formula; symmetry; method; incompressibility [GPa]
Nowotny–Juza LiCdP; -; r²SCAN; 59
TiTa15Fe32Al16; Im-3m; r²SCAN; 238
Fe2VO4; Imma, No. 74; r²SCAN+U; 188
Sc2CrS4; I4_1/amd, No. 141; r²SCAN; 63
CrReO4; P-1, No. 2; r²SCAN+U; 241
MgCu4Sn-type YMgNi4; -; r²SCAN; 134
Tl3Co(OH)12; R-3, No. 148; r²SCAN+rVV10; 81
MnHfN2; P63mc; r²SCAN; 184
Mg7VO8; P4/mmm, No. 123; r²SCAN+U; 170
Sr5GeSb2; Pnma; r²SCAN+rVV10; 30
NaFe4In5Mo6O32; P1, No. 1; r²SCAN+U; 82
Li3BP2O8; P-1, No. 2; r²SCAN; 71